DFT results

crystal & space group & case & expt. & functional & remark & result \\
\hline
rutile cobalt(II) fluoride & - & neutral fluorine self-interstitial, 24-atom host supercell & - & PBEsol & - & greatest distance moved by any host atom 0.469 angstrom \\
rock salt hafnium nitride & - & - & formation enthalpy = -88.2 kcal/mol (B1, 298 K) & r²SCAN+SOC & doubtful: it includes the strain energy of another functional's geometry & ΔE$_{f}$ -1.87 eV atom⁻¹ \\
titanium monosilicide & Cmmm, orthorhombic & - & - & r²SCAN+rVV10 & - & mean atomic volume 14.3 Å3/atom \\
B2 potassium iodide & - & (110) slab, 12.3 Å thick & KI (Fm-3m): electron affinity = 1.2 eV & PBE & - & EA 2.00 eV \\
cuprous oxide & Pn-3m, cubic & neutral oxygen monovacancy, in the oxygen-rich limit, using a cell of 48 atoms & - & PBE+D3 & doubtful: it includes the strain energy of another functional's geometry & E$_{form}$ 2.23 eV \\
HgTe & - & (110) film, about 7 Å thick, with Se for the outermost Te & - & HSE06@PBE & - & computed band gap E$_{g}$ 0.98 eV \\
wurtzite indium arsenide & P6$_{3}$mc, hexagonal & (10-10) slab, 14.9 Å thick & - & PBEsol & - & avg. NN distance r$_{NN}$ 2.611 angstrom; geometric slab thickness excluding atomic radii 12.99 angstrom; shortest interatomic distance 2.550 angstrom \\
CaMg2Bi2 & P-3m1 & (0001) surface, 7.6 Å film & - & PBE & - & EA 3.36 eV \\
WSiC$_{2}$ & P6$_{3}$mc, hexagonal & (11-20) slab, 6.2 Å thick & - & PBEsol & - & density of states within about 0.2 eV of the Fermi energy 0.392 states/eV per atom \\
ZrSiO & P4/nmm, tetragonal & neutral silicon monovacancy, 24-atom supercell, referenced to the pure elements & - & optB88-vdW & doubtful: it includes the strain energy of another functional's geometry & E$_{form}$ 0.56 eV \\
lead bromide & P6$_{3}$mc, hexagonal & 2D sheet, number of layers: 2 & - & rVV10 & - & avg. NN distance r$_{NN}$ 3.082 angstrom; thickness excluding van der Waals radii 9.702 angstrom; average interlayer distance d 6.264 angstrom \\
IrCo$_{3}$GeSi$_{3}$ & R3, rhombohedral & ruthenium on the iridium site, sublattice concentration 1/4 & - & PBEsol & - & substitution energy E$_{sub}$ -0.01 eV \\
ordered Sn$_{0.2}$Si$_{0.3}$Ge$_{0.5}$ & Cm, monoclinic & antimony on the germanium site (site 2 of 5), sublattice concentration 1/15 & - & r2SCAN & - & cell parameter a 7.171 angstrom; lattice parameter b 4.127 angstrom; lattice parameter c 16.85 angstrom; mean dopant–neighbour distance over the 4 closest atoms 2.712 angstrom; relative change in volume per atom 2.339 % \\
LaPt$_{2}$Si$_{2}$ & I4/mmm, tetragonal & neutral silicon self-interstitial, 25-atom supercell, referenced to the pure elements & - & r2SCAN & doubtful: it includes the strain energy of another functional's geometry & E$_{form}$ 3.94 eV \\
InP & - & (110) film, about 12 Å thick, with As for the outermost P & - & BLYP+D3(BJ) & - & ionization potential 4.55 eV \\
Pt2GeSi & Pmc21 & (010) surface, 12.2 Å film & - & PBE & - & avg. NN distance r$_{NN}$ 2.423 angstrom; geometric slab thickness excluding atomic radii 10.73 angstrom; shortest interatomic distance 2.344 angstrom \\
ordered Sn$_{0.25}$Si$_{0.75}$ & I-42d, tetragonal & - & - & PBE & - & ΔE$_{f}$ 0.34 eV atom⁻¹ \\
ordered Li$_{2}$S$_{0.5}$Se$_{0.5}$ & R-3m, rhombohedral & (11-20) slab, 4.2 Å thick & - & LDA & - & ionization potential 5.39 eV \\
AlBN$_{2}$ & - & slab cut parallel to the (11-20) plane, ≈7-Å-thick layer, indices in the ordered crystal's lattice basis & - & PBE0@PBE & - & EA 1.81 eV \\
cubic BaSnO3 & Pm-3m & Rb substituting for Ba, 1 in 7 & - & PBE & doubtful: it includes the strain energy of another functional's geometry & substitution energy E$_{sub}$ 4.42 eV \\
ordered Ge$_{0.5}$Si$_{0.5}$O$_{2}$ & C222$_{1}$, orthorhombic & (110) slab, 10.0 Å thick & - & PBE0@PBE & - & computed E$_{g}$ (direct) 6.543 eV \\
KMo$_{3}$S$_{3}$ & P6$_{3}$/m, hexagonal & (0001) slab, 4.4 Å thick & - & HSE06 & - & computed E$_{g}$ (direct) 0.832 eV \\
Al$_{3}$As$_{2}$P & Cc, monoclinic & - & - & WC & - & m$_{h}$* (harmonic average over directions) 0.267 m_e \\
In2TeSe & P63mc & sheet, 3 layers & - & r²SCAN+D3(BJ) & - & cleaving energy 0.25 J/m2 \\